Simulation summary

## alpha-lithium oxide, biaxially strained by +1.2% in the (110) plane
DFT (r2SCAN) results
remark: doubtful
lowest zone-center optical phonon frequency (negative if imaginary): 422.3 1/cm

## SrCaNb2O6 in Imm2, No. 44
SevenNet-l3i5 (machine-learned potential) results
lowest zone-center optical phonon frequency (negative if imaginary): 47.75 1/cm

## InGaTe2 in P63mc, No. 186
PET-OMAD-S+D3(BJ) (machine-learned potential) results
lowest zone-center optical phonon frequency (negative if imaginary): 22.41 1/cm

## InP (indium phosphide), +2.4% [001] uniaxial strain, lateral dimensions fixed
PBE+D3(BJ) results
lowest zone-center optical phonon frequency (negative if imaginary): 285.6 1/cm

## TiRu2Al in P4/mmm, No. 123
DFT (PBEsol) results
lowest zone-center optical phonon frequency (negative if imaginary): 158.3 1/cm

## hexagonal close-packed magnesium, biaxially strained by +1.5% in the (10-10) plane
MEAM (force field) results
lowest zone-center optical phonon frequency (negative if imaginary): 131.0 1/cm

## YSc2Ga2N5 in Imm2, No. 44
PET-MAD-S 1.6+D3(BJ) (machine-learned potential) results
lowest zone-center optical phonon frequency (negative if imaginary): -122.9 1/cm

## SrAl2NbO6 in P4/mmm, No. 123
MACE-MPA-0 (machine-learned potential) results
lowest zone-center optical phonon frequency (negative if imaginary): -306.9 1/cm

## ZnGeN2 (zinc germanium nitride) in R3m, No. 160
SevenNet-0+D3(BJ) (machine-learned potential) results
lowest zone-center optical phonon frequency (negative if imaginary): 127.2 1/cm

## SrSc2TiO6 in P4/mmm
rigid-ion Morse (force field) results
lowest zone-center optical phonon frequency (negative if imaginary): -262.4 1/cm

## HfSSe in P3m1, No. 156, sheared by +3% between the [0001] and [1-100] axes
rev-vdW-DF2 results
lowest zone-center optical phonon frequency (negative if imaginary): 106.7 1/cm

## TaIrCo2 in P4/mmm, No. 123
DFT (PBE) results
lowest zone-center optical phonon frequency (negative if imaginary): 122.9 1/cm

## NaCuRe2O8 in I-4, No. 82
SevenNet-l3i5 (machine-learned potential) results
lowest zone-center optical phonon frequency (negative if imaginary): 28.95 1/cm

## matlockite (PbFCl), biaxially strained by -0.75% in the (001) plane
CHGNet 0.3.0 (machine-learned potential) results
lowest zone-center optical phonon frequency (negative if imaginary): 37.39 1/cm

## CsRbClI in P4mm, No. 99
MACE-MPA-0 (machine-learned potential) results
lowest zone-center optical phonon frequency (negative if imaginary): 23.94 1/cm

## Mg2Pb in Fm-3m, +2% uniaxial strain along [110]
DFT (PBE) results
lowest zone-center optical phonon frequency (negative if imaginary): 156.2 1/cm

## LiRu3Si2 in P6/mmm, No. 191
PET-OMat-S (machine-learned potential) results
lowest zone-center optical phonon frequency (negative if imaginary): -113.1 1/cm

## AgIn in P-6m2, No. 187, uniaxial strain ε = +0.75% along [11-20]
DFT (r2SCAN) results
lowest zone-center optical phonon frequency (negative if imaginary): 68.70 1/cm

## HgSb3 in Pm-3m
DFT (LDA) results
lowest zone-center optical phonon frequency (negative if imaginary): -56.00 1/cm

## vacancy-ordered double perovskite rubidium hexachlorostannate, uniaxial strain ε = -3% along [110]
DFT (r2SCAN) results
lowest zone-center optical phonon frequency (negative if imaginary): 20.34 1/cm
mean electronic dielectric constant ε_∞: 2.771
n_∞ (orientational average): 1.665
measured: unstrained Rb2SnCl6 (Fm-3m): refractive index 1.658 (at 589 nm)

## BaGe (barium monogermanide) in Cmcm, No. 63
DFT (LDA) results
lowest zone-center optical phonon frequency (negative if imaginary): 70.76 1/cm

## MoRu in P-6m2, -3.6% biaxial strain in the (0001) plane
DFT (PBEsol) results
lowest zone-center optical phonon frequency (negative if imaginary): 147.4 1/cm

## PtFeCo in I4mm, No. 107
MACE-MPA-0 (machine-learned potential) results
remark: doubtful: it relaxed to a cell whose proportions differ from the given one's by over 8%
lowest zone-center optical phonon frequency (negative if imaginary): 114.8 1/cm

## GeSi3 in Fmm2, No. 42
DFT (PBEsol) results
lowest zone-center optical phonon frequency (negative if imaginary): 113.1 1/cm